With r²SCAN+rVV10, we obtain for antimony telluride (Sb2Te3) (R-3m) (tetradymite structure, in tension along [2-1-10], other stresses relaxed) (remark: past the first instability in r2SCAN+rVV10) a Sb-Te bond length (most elongated bond of this type) under a tensile strain of 7.5% of 3.212 Å, a Sb-Te bond length (most elongated bond of this type) under a tensile strain of 10% of 3.232 Å, a Sb-Te bond length (most elongated bond of this type) under a tensile strain of 12.5% of 3.246 Å, a Sb-Te bond length (most elongated bond of this type) under a tensile strain of 13.8% of 3.250 Å, a Sb-Te bond length (most elongated bond of this type) under a tensile strain of 15% of 3.256 Å and a Sb-Te bond length (most elongated bond of this type) under a tensile strain of 17.5% of 3.274 Å.